Computed values

We ran evGW@r2SCAN on YBiCu₂Te₄ (P2/m) and found that its calculated VBM–CBM gap is 1.71 eV. When Ag₃SiTe₄ (Pmn2₁) is calculated with r2SCAN meta-GGA, the calculated VBM–CBM gap is 0.00 eV. We ran AM05 on Co3Si (P63/mmc) (+3% uniaxial strain along [1-100]) and found that its calculated VBM–CBM gap is 0.00 eV. Measurements on unstrained Co3Si (phase not stated) find a band gap of 0 eV (metallic, no gap). When Co₆Al₅Ga₃ (Pm) is calculated with DFT (PBEsol), the calculated VBM–CBM gap is 0.00 eV.